Simulation summary

PBEsol gives monoclinic Al1 In2 N4 Y1 (Pm) an electron band mass of 0.14 mₑ.

PET-OMat-S (machine-learned potential) gives tetragonal Cu5 Sb1 Ti1 (P4/mmm) a compression modulus of 103 GPa.

rVV10 predicts that BiSb3Se6 (Pm) has an arithmetic mean of the Voigt and Reuss shear moduli of 21.99 GPa, a Young's modulus E in the Hill approximation of 55.14 GPa, a highest Γ-point phonon frequency of the simulation cell of 187.3 cm⁻¹, a formation energy referenced to the R-3m phases of Bi2Se3 and Sb2Se3 of 0.416 meV per atom and a ν_VRH of 0.254.

r²SCAN gives MgGa2PbN4 (I-42m) (on the lattice of MgGa2SnN4) (remark: without LO-TO splitting) a highest-frequency Γ mode without LO–TO splitting of 645 cm⁻¹.

PBEsol predicts that Cd3Be3S2Se4 (P3m1) has a mh* (harmonic average over directions) of 0.454 mₑ, an arithmetic mean of the Voigt and Reuss shear moduli of 24.51 GPa, a Young's modulus E in the Hill approximation of 65.04 GPa, a C11 of 85.79 GPa and a C12 of 42.73 GPa.

r²SCAN gives monoclinic C3 Ge1 Si2 (Cm) (-1% biaxial strain in the (001) plane) a volume of 11.1 Å^3/atom.

PET-OMat-S (machine-learned potential) predicts that CsYSe2 (R3m) (remark: without LO-TO splitting) has a highest-frequency Γ mode without LO–TO splitting of 196 cm⁻¹.

PBEsol gives HgZnTe2 (P-4m2) (+3% biaxial strain in the (001) plane) a volume of 31.7 Å^3/atom.